Formula	Case	Functional	Remark	Result
thermal ALD of TiAl on Al-terminated γ-TiAl(110) from TiI4, then Al(CH3)2Cl, then H2	doses: 10 Pa for 2 s then 100 Pa for 10 s then 100 Pa for 10 s, with 5 s purges	a mean-field microkinetic model on RPBE//rev-vdW-DF2 (worse than guessing on published processes)	this model missed its lab check; saturation is unsure, as dense layers rebuild the surface; no growth of TiAl, with solid C favoured; that may be false, as this functional puts deposition too far uphill; the co-reactant alone keeps depositing its own metal; not yet steady	net Al growth per cycle (400 °C) 0.35 atoms/nm²; net Ti growth per cycle (400 °C) 0.00 atoms/nm²
thermal ALD of RuAl on Al-terminated RuAl(100) from Ru(chd)(CO)3, then Al(C2H5)3	doses: 10 Pa for 2 s then 100 Pa for 10 s, with 5 s purges, chd: 1,3-cyclohexadiene	a mean-field microkinetic model on optB88-vdW//rev-vdW-DF2 (worse than guessing on published processes)	this model missed its lab check; growth from the precursor alone may be false; the model has no sink for the precursor's carbon, so any that stays limits growth; unlimited, CVD-like growth from an endless supply of gas, off the film's composition, with solid Al2O3 favoured; the co-reactant alone keeps depositing its own metal	net Al growth per cycle (400 °C) 20000 atoms/nm²; net Ru growth per cycle (400 °C) 0.20 atoms/nm²